Computed values

According to r2SCAN+rVV10, the reaction Mo(CO)2(NO)* + H2 → Mo(CO)(NO)(H2)* + CO on TiN(111), with a full layer of O in the places of the next N, and H on one O in three, carrying the product of O-H* + Mo(MeCp)(CO)2(NO) → O-Mo(CO)2(NO)* + MeCpH (0.93 nm² of surface per supercell) has a length of the new Mo-H bond in the product of 1.80 Å.

At the transition-state theory on ωB97M-V//r2SCAN+rVV10 level, the reaction O-H* + HfCp(NMe2)3 → O-Hf(C5H5)(NMe2)2* + HNMe2 (HfCp(NMe2)3 = (cyclopentadienyl)tris(dimethylamido)hafnium) at a full inhibitor layer of 1,2,4-triazole (bound by triazole + OH* → C2H2N3* + H2O; 4.2 per nm²), less one molecule per cell, on amorphous HfO₂ surface with an OH density of 6.7 nm⁻² (lateral cell area 1.19 nm², under 10 Pa of gas) (remark: not checked against measurements; a surface atom is drawn up, over an unknown barrier; from a constrained structure, not a true saddle; one patch of a glass that a learned potential made; the top may be a constrained point on the way into the layer; with estimated vibrations) shows a Arrhenius activation energy of the reaction from the adsorbed state (250 °C) of 1.28 eV, a log10 of the rate constant of the reaction from the adsorbed state in s⁻¹ (250 °C) of -3.2, a log10 of the reverse rate constant in s⁻¹ (250 °C) of 1.9 and a log10 of the reaction probability per collision (250 °C) of -12.8.

According to transition-state theory on optB88-vdW//r2SCAN+rVV10, the reaction [C6H6N]* + NiCp2 → C5H5* + [C6H6N]Ni(C5H5) (NiCp2 = bis(cyclopentadienyl)nickel) at a full inhibitor layer of aniline (bound by aniline → C6H6N* + ½ H2; 5.4 per nm²), less one molecule per cell, on bare Cu(111) surface (lateral cell area 1.48 nm², under 10 Pa of gas) (remark: not checked against measurements; a higher saddle may lie on the way; a lower path may exist; an inhibitor lifts off the surface, over an unknown barrier; from a constrained structure, not a true saddle; with estimated vibrations) has a log10 of the net rate per site in s⁻¹, ignoring competing reactions (150 °C) of -30.4, a log10 of the net rate per site in s⁻¹, ignoring competing reactions (250 °C) of -24.5 and a log10 of the net rate per site in s⁻¹, ignoring competing reactions (350 °C) of -20.5.

According to transition-state theory on rev-vdW-DF2//r2SCAN+rVV10, the reaction O-[C3H9Si]* + GaCl3 → O-GaCl2* + [C3H9Si]Cl at a full inhibitor layer of (dimethylamino)trimethylsilane (bound by SiMe3(NMe2) + H* → SiC3H9* + C2H7N; 2.8 per nm²) on amorphous SiO₂ surface with an OH density of 4.1 nm⁻² (lateral cell area 1.45 nm², under 10 Pa of gas) (remark: not checked against measurements; one patch of a glass that a learned potential made; the slab has a lower form; with estimated vibrations) has a log10 of the net rate per site in s⁻¹, ignoring competing reactions (150 °C) of -13.3, a log10 of the net rate per site in s⁻¹, ignoring competing reactions (250 °C) of -10.9 and a log10 of the net rate per site in s⁻¹, ignoring competing reactions (350 °C) of -9.3.

According to r2SCAN+rVV10, the reaction Hf(NMe2)4 → Hf(NMe2)3* + NMe2* (Hf(NMe2)4 = tetrakis(dimethylamido)hafnium) at a full inhibitor layer of octylphosphonic acid (bound by OctPO3H2 → PC8H18O3* + ½ H2; 5.7 per nm²) on bare Ru(0001) (1.57 nm² cell) (remark: not checked against measurements; a structure isn't fully relaxed; a surface atom is drawn up, over an unknown barrier; from a constrained structure, not a true saddle) has a transition-state energy (relative to the separated reactants) of 6.79 eV, an activation barrier (from the adsorbed state) of 7.36 eV and a shift of the transition-state energy by the inhibitor (inhibited less uninhibited surface, each at its best site) of 9.99 eV.

At the transition-state theory on optB88-vdW//r2SCAN+rVV10 level, the reaction Hf(NMe2)4 → Hf(NMe2)3* + NMe2* (Hf(NMe2)4 = tetrakis(dimethylamido)hafnium) at a full inhibitor layer of (dimethylamino)dimethyl(octyl)silane (bound by SiMe2(nOct)(NMe2) → SiC11H26N* + CH3*; 1.3 per nm²) on bare W(110) (1.48 nm² cell, gas at 10 Pa) (remark: not checked against measurements; an unconfirmed saddle; its electronic state is in doubt; the inhibitors move aside, over an unknown barrier; with estimated vibrations) shows a log10 of the rate constant of the reaction from the adsorbed state in s⁻¹ (250 °C) of -11.2.